Computed values

Formula, Symmetry, System, Functional, Remark, Result
hafnium zirconate, Pc, "defect pair of substitutional Al on the Hf site and substitutional Ti on the Hf site, an ordered alloy, in its lowest form at each charge", HSE06, not checked against measurements, "relaxation volume of the defect with charge -1, electron chemical potential at the VBM -4.6 Å^3; Ω_rel for q = -1 with EF at the conduction-band minimum -6.3 Å^3; dΔE_f/dε for (001) in-plane biaxial strain (positive in tension), q = -1, εF = 0 at the VBM 44 meV/%; strain sensitivity of the charged-state formation energy at the VBM, q = -1, uniaxial tensile stress along [100], signed per unit tensile strain -37 meV/%"
gas-phase abstraction ScCp2Cl + CH3 → ScCp2 + CH3Cl, -, -, transition-state theory with Eckart tunneling on PBE0-D3(BJ)//ωB97X-D3(BJ), not checked against measurements, base-10 logarithm of the limiting high-pressure rate constant k∞ in cm³ molecule⁻¹ s⁻¹ at 100 °C -26.9; base-10 logarithm of the limiting high-pressure rate constant k∞ in cm³ molecule⁻¹ s⁻¹ at 200 °C -23.6; base-10 logarithm of the limiting high-pressure rate constant k∞ in cm³ molecule⁻¹ s⁻¹ at 300 °C -21.7; base-10 logarithm of the limiting high-pressure rate constant k∞ in cm³ molecule⁻¹ s⁻¹ at 400 °C -20.4
reaction SiH2SiH2* → 2 SiH2* on Ni-terminated δ-Ni2Si(100) (axes b < a < c) precovered with 13.4 Si per nm², -, 1.05 nm² cell, r²SCAN+rVV10//rev-vdW-DF2, "the same calculation in rev-vdW-DF2 missed its lab check on clean surfaces' barriers; the surface itself rearranges; the barrier may be too high, as the path starts above the reactants' lowest state; the saddle has no imaginary mode on a rigid slab", activation energy (Ea) relative to the adsorbed reactant state 1.04 eV
In-Ga-O in the amorphous phase (In:Ga at. ratio 1:5), -, "In atom (with a share of the trapped electrons; neighbours O at 2.12, 2.17, 2.29 and 2.48 Å; nearest metal Ga at 2.58 Å; 2.09 Å from the defect) at an O vacancy holding one H (charge -1; as H on metal; the missing O was bonded to 1 In and 2 Ga; nearest metals Ga at 1.8 Å, In at 2.1 Å, Ga at 2.1 Å, Ga at 3.4 Å and Ga at 3.6 Å)", r2SCAN, "a learned potential made the glass; metals trap two of the electrons, and in HSE06 such forms are almost never as stable as charge +1", increase in s-electron count within the atomic sphere relative to the same atom without the defect 0.23